Calculated properties

At the DFT-PBEsol level, the (100) surface of RhCu3 (space group I4/mmm) (5.5 Å film) shows a surface energy of 2.1 J/m².
At the r2SCAN+rVV10 level, a 2D sheet of orthorhombic ordered GeSe<sub>0.5</sub>Te<sub>0.5</sub> (space group Pmc2<sub>1</sub>, No. 26) (N = 3 layers) (remark: doubtful: the cell's symmetry or starting geometry may have kept it from a lower structure) shows a height between the outermost atoms of 14.83 Å.
At the hybrid DFT (HSE06) level, tetragonal Zr<sub>2</sub>Ge (space group I4/mmm, No. 139) (remark: doubtful: it includes the strain energy of another functional's geometry) shows an energy of formation of -0.8 eV per atom.
According to DFT (r2SCAN), the (100) surface of BaAuAgGe2 (space group I-4m2) (4.6 Å film) has a work function of 3.2 eV.
According to DFT-PBEsol, a substitutional Nb impurity at the U site (Nb<sub>U</sub>) in eta-uranium trioxide (substitution level 1/8) has a lattice constant a of 5.133 Å, a lattice constant b of 5.470 Å, a lattice constant c of 7.336 Å, a mean distance from the doped site to its 2 nearest neighbours of 1.928 Å and a change in volume per atom of -2.458 %.
According to DFT (r2SCAN), monoclinic platinum tribromide (PtBr<sub>3</sub>) (space group C2/c, No. 15) (remark: doubtful) has a hole mass (harmonic mean over directions) of 1.717 m_e.
At the DFT-PBEsol level, orthorhombic BeCdSe<sub>2</sub> (space group Pna2<sub>1</sub>, No. 33) shows a volume of 22 Å³ per atom.
At the mBEEF level, trigonal Pt<sub>2</sub>BiTe<sub>3</sub> (space group P-3m1, No. 164) shows a density of states within about 0.4 eV of the Fermi level of 0.412 states/eV per atom.